Mg2CdGe4O7 [R3m] | r2SCAN meta-GGA | density of states within about 0.4 eV of the Fermi level 0.218 states/eV per atom
C4H5AsO4S [P-1] | GW (G0W0@r²SCAN) | calculated smallest direct gap 4.874 eV